EtNH2 adsorbed on hydroxylated monoclinic ZrO2(-111), with 4.5 bridging OH per nm², coverage 0.75 per nm², intact / r2SCAN+rVV10 / shortest bond from adsorbate N to surface Zr 2.43 Å / shortest hydrogen bond (N-H···O, from the adsorbate's H to the acceptor) 2.11 Å / largest change in C-N bond length on adsorption 0.015 Å / largest change in N-H bond length on adsorption 0.010 Å